IrMoSi in F-43m was studied in PBEsol, where its volume per atom equals 16.3 Å³/atom.
Within PBEsol, TaNbCo4 in F-43m (spins alternating (001) planes) (remark: doubtful) is found to have a maximum local spin moment of 0.000 μB.